First-principles data

[r²SCAN] pyrochlore Hg2Sb2O7, neutral mercury-site vacancy, supercell size: 44 atoms: average displacement of first-nearest-neighbor atoms away from the defect site = 0.383 Å, maximum atomic displacement in the host lattice = 0.385 Å
[GGA-PBEsol] Sc3In (Pm-3m), neutral In vacancy, 32-atom cell: average displacement of first-nearest-neighbor atoms away from the defect site = 0.023 Å, maximum atomic displacement in the host lattice = 0.023 Å
[r²SCAN] trigonal YAlSi (P31m), neutral yttrium-site vacancy, supercell size: 54 atoms: average displacement of first-nearest-neighbor atoms away from the defect site = -0.053 Å, maximum atomic displacement in the host lattice = 0.374 Å
[r²SCAN] monoclinic Ag3SbTe4 (C2/m), neutral tellurium-site vacancy (next to 5 Ag and 1 Sb), supercell size: 24 atoms: average displacement of first-nearest-neighbor atoms away from the defect site = 0.127 Å, maximum atomic displacement in the host lattice = 0.628 Å
[r²SCAN] Zr5C2N3 (I4/mmm), neutral N vacancy (site 2 of 2), 50-atom cell: average displacement of first-nearest-neighbor atoms away from the defect site = 0.079 Å, maximum atomic displacement in the host lattice = 0.098 Å
[r²SCAN] Zr3TiNb3N8 (R-3m), neutral Zr vacancy, 30-atom cell: average displacement of first-nearest-neighbor atoms away from the defect site = 0.086 Å, maximum atomic displacement in the host lattice = 0.145 Å
[r²SCAN] rhombohedral MgZn6S7 (R3m), neutral zinc-site vacancy (site 4 of 6), supercell size: 42 atoms: average displacement of first-nearest-neighbor atoms away from the defect site = 0.012 Å, maximum atomic displacement in the host lattice = 0.062 Å
[r²SCAN] VPt4Pd2 (C2/m), neutral V-on-Pt antisite (next to 3 Pd, 8 Pt and 1 V), 28-atom cell: average displacement of first-nearest-neighbor atoms away from the defect site = -0.048 Å, maximum atomic displacement in the host lattice = 0.097 Å